We ran HSE on rutile-type ZrO2 in P4_2/mnm and found that its formation energy is -3.55 eV atom⁻¹. Measurements on ZrO2 (α, monoclinic, P21/c) find a formation enthalpy of -263.04 kcal/mol (single crystal, 298.15 K). We ran HSE on Ba1 Be1 F2 H2 in Pnma and found that its computed minimum direct band gap is 5.45 eV. We ran r²SCAN on Ni7Pd in Fm-3m and found that its modulus of rigidity (G) is 94 GPa and its tensile modulus is 243 GPa. When a neutral Se vacancy in Sr2Ca5Zn2As2Se6 in P-3m1 (Se-rich) is calculated with r2SCAN+rVV10, the E_f is 5.18 eV. When Al1 In2 Rh3 in P2/m is calculated with r²SCAN, the V/N is 15.4 Å3/atom. We ran r²SCAN on the (311) ordered Zr0.5Ti0.5Sn2 surface in F222 (remark: on the TiSn2 side of (311), next to Sn and Ti) and found that its r²SCAN co-adsorption energy of adjacent H2 fragments is -0.10 eV. When Ag2 Bi1 O4 in I4_1/a is calculated with r²SCAN (remark: the magnetic order is undecided), the highest magnetic moment on any atom is 0.08 μB, the saturation magnetisation μ_0M_s is 0.05 T, the abs((N_↑ − N_↓)/(N_↑ + N_↓)) at EF is 44 % and the lowest energy among non-FM spin configurations, referenced to FM is 1.4 meV per magnetic atom. When Al1 As2 Cu1 K2 in Ibam is calculated with r2SCAN+rVV10, the crystallographic density Dx is 3.82 g cm⁻³, the ΔE vs. competing phases is 36 meV atom⁻¹ and the cohesion energy is 3.18 eV atom⁻¹. When ordered Cs0.5K0.5LaThTiO6 in Pmma is calculated with r²SCAN, the V/N is 15.7 Å3/atom. When the (101) surface of SrSmCuS3 in Pnma is calculated with r²SCAN (remark: 4f levels left out), the ionization energy is 4.72 eV. When Ti4ZnAl11 in P4mm is calculated with r²SCAN, the formation energy is -0.42 eV atom⁻¹. When RbGeI2Cl in Cm is calculated with r2SCAN+rVV10, the magnetic moment is 0.00 μB/atom.